First-principles data

RhNb3 [Pm-3n], Pb_{Rh}, sublattice concentration 1/8 by SevenNet-0 (machine-learned potential) -> energy of substitution 1.97 eV
HfY2N3 [P-3m1], Y_{Hf}×, 24-atom cell, chemical potentials of the pure elements by GGA-PBEsol -> formation energy 0.26 eV
InBi [Pmmn], (010) surface, 11.3 Å film by PET-OMat-S (machine-learned potential) -> γ_surf 0.20 J/m^2
WLuSr2O6 [C2/m], Sr_{i}×, 30-atom cell, chemical potentials of the pure elements by AM05 (remark: doubtful: it includes the strain energy of another functional's geometry) -> formation energy 5.04 eV
SnBa2Ge [P21/m], V_{Ge}×, 32-atom cell, chemical potentials of the pure elements by r²SCAN -> formation energy 1.66 eV
Cu2CdGeSSe3 [Cm], (010) surface, 16.0 Å film by HSE -> γ_surf 0.45 J/m^2
Sn5Te6 [C2/m], Sb_{Sn} (site 1 of 3), sublattice concentration 1/15 by optB88-vdW -> electronic density of states near the Fermi level (within about 0.4 eV) 0.500 states/eV per atom
Cs2TlMnCl6 [Fm-3m], (110) surface, 7.5 Å film by PBEsol+DMFT -> maximum PM-phase persistent d-shell moment 4.042 μB, maximum equal-time d-shell moment 4.131 μB
TiHf3As4 [P3m1], (11-20) facet, d_slab = 5.6 Å by r²SCAN -> workfunction 4.17 eV
NbTaSi, (110)-oriented film, approximately 9 Å in thickness, {112}-oriented with respect to the parent tetragonal axes by AM05 -> electronic density of states near the Fermi level (within about 0.2 eV) 0.741 states/eV per atom
Hf3TiSe5Te3 [P3m1], Sb substituting for Se (site 5 of 5), 5% Sb by r2SCAN+D3(BJ) -> electronic density of states near the Fermi level (within about 0.4 eV) 0.254 states/eV per atom
SnSrO2 [Pmmn] by GGA-PBEsol (remark: doubtful) -> hole conductivity effective mass (directional harmonic mean) 1.610 m0